Calculated properties

trigonal Pb2MgLi6 (P-3m1)
functional: r2SCAN
unscreened Drude plasma frequency ħω_p: 3.15 eV
lowest of the three principal unscreened plasma energies: 2.66 eV
first (lowest) plasmon energy: 11.45 eV
solar-weighted absorptance of an optically thick sample: 46 %
luminous transmittance of a 10 nm thick film: 18 %
hyperbolic window width: 0.14 eV

monoclinic PdCoBi2O6 (P21/c)
functional: r2SCAN+U
me* along c: 1.1 m_0
b-axis electron effective mass: 1.3 m_0
effective mass of electrons normal to the (100) plane: 1.4 m_0

trigonal SnMnTeO6 (P-31c)
functional: r2SCAN+U
n(Te 5s) per atom summed over filled states: 0.7
DOS-weighted average of E − E_VBM over occupied Te 5s states: -10.07 eV
n(Te 5p) per atom summed over filled states: 1.2
DOS-weighted average of E − E_VBM over occupied Te 5p states: -5.92 eV
n(O 2p) per atom summed over filled states: 5.0
DOS-weighted average of E − E_VBM over occupied O 2p states: -3.13 eV

tetragonal PdAc2RaO5 (P4/mbm)
functional: r2SCAN shifted to the HSE06 gap
direct absorption onset at α = 1 μm⁻¹: 4.25 eV
calculated absorption onset relative to the band gap: 0.01 eV
direct absorption onset at α = 10 μm⁻¹: 4.45 eV
direct absorption coefficient at 589 nm: 0.00 per μm
ideal solar cell efficiency η (thickness L = 0.5 μm, direct absorption): 0.0 %

tetragonal SiSe2 (P-4m2)
functional: r2SCAN+rVV10
mean atoms-in-molecules (AIM) charge on Si: 2.15 e
mean atoms-in-molecules (AIM) charge on Se: -1.07 e

tetragonal CrVNb6 (I4/mmm)
functional: r2SCAN
interband contribution to ε2 at 0.5 eV: 150
interband contribution to ε2 at 0.75 eV: 91
interband contribution to ε2 at 1 eV: 49
interband contribution to ε2 at 1.25 eV: 35
interband contribution to ε2 at 1.5 eV: 32
interband contribution to ε2 at 2 eV: 26

monoclinic Ni7Y3Si4 (C2/m)
functional: r2SCAN
CIE L*: 78
redness (a*): 0.00
CIE 1976 b* coordinate: 3
CIE 1976 a,b chroma: 4

C3H7MnNO7 (P212121)
functional: r2SCAN+U+rVV10
magnetization M: 0.00 Bohr magnetons per atom